DFT results

Q: What does rev-vdW-DF2 give for CHCHCHCHC_ads on molybdenum (321)?
A: The closest C(ads)–Mo(surf) contact is 2.06 Å, the closest H(ads)–Mo(surf) contact is 1.96 Å, the d_max(C-C) within the adsorbate is 1.47 Å and the largest C-H bond length inside the adsorbate is 1.17 Å.